First-principles data

Q: What does SCAN+rVV10 give for NTe [Cmcm, no. 63] (initial space group Cmcm)?
A: The heat of formation is 0.82 eV/atom.

Q: What does HSE06+D3 give for LaFCl$_{2}$ [R3m, no. 160] (under 2 GPa)?
A: The unit-cell parameter a is 4.136 angstrom, the c is 18.27 angstrom, the ρ is 4.212 g/cm³, the average nearest-neighbor distance is 2.673 angstrom, the shortest bond length from La to its first coordination sphere is 2.388 angstrom and the distance from lanthanum to the furthest atom in its first coordination sphere is 2.388 angstrom.

Q: What does PBE+U give for the lithium cobalt indium fluoride Li$_{2}$CoInF$_{7}$ [Ima2, no. 46]?
A: The volume per atom is 13.5 A^3/atom.

Q: What does PET-MAD-S 1.6 (machine-learned potential) give for LaCu5 [F-43m]?
A: The wavenumber of the lowest-lying optical phonon at the Brillouin zone centre (negative if imaginary) is 86.64 cm^-1.